| Compound | Symmetry | System | Method | Remark | Result |
|---|---|---|---|---|---|
| Sr2TeCl2 | R-3m | on the lattice of Sr2TeBr2 | vdW-DF-cx | - | elastic constant C33 15.14 GPa; elastic constant C44 7.88 GPa; Poisson's ratio (Hill average) 0.245 |
| CsNaMgPb | Ama2 | - | HSE06 hybrid DFT | - | calculated band gap 0.00 eV |
| PtCuAl6 | P4/mmm | - | EAM (force field) | - | elastic constant C44 53.52 GPa; Poisson's ratio (Hill average) 0.305 |
| In2GaAlP4 | R3m | +1.6% biaxial strain in the (0001) plane, other dimensions held | LAK | - | mean electron effective mass 0.17 m_e |
| monoclinic ordered GeS0.75Te0.25 | C2/c | - | GGA-PBEsol | - | volume 21.3 Å³/atom |
| trigonal Ti6C | P-31m | - | PET-OMAD-S (machine-learned potential) | - | formation energy -0.24 eV/atom |
| rhombohedral In4Ca3O9 | R32 | - | EV93 | - | calculated smallest direct gap 2.219 eV |
| cubic Al12Cr | Im-3 | - | r2SCAN meta-GGA | without LO-TO splitting | highest zone-center phonon frequency 378 cm-1 |
| orthorhombic NiLu2O4 | Fmmm | - | GGA-PBEsol | - | volume 11.2 Å³/atom |
| tetragonal RuMnCaSi2 | I-4m2 | two-up, one-down spin sequence | HISS | - | calculated band gap 0.00 eV |
| LiBi4Sb3O14 | C2/c | - | GGA-PBEsol | - | formation energy -1.48 eV/atom |
| Sr3Sc2O6 | I4/mmm | +6.75% shear strain between [100] and [001] | GGA-PBEsol | - | hole mass (harmonic mean over directions) 1.261 m_e; energy relative to the unstrained cell 10.04 meV/atom; shear stress 3.215 GPa |